Sn₂CuSb₃ in #9 by PET-OMat-S (machine-learned potential) → B0 42 GPa
epsilon-FeSi by DFT (PBEsol) → photon energy at which the absorption coefficient reaches 10 μm⁻¹ 0.224 eV, optical reflectivity at a wavelength of 589 nm 44.13 %, refractive index n (λ = 589 nm) 3.702, refractive index n (λ = 193 nm) 2.987, k at 193 nm 2.456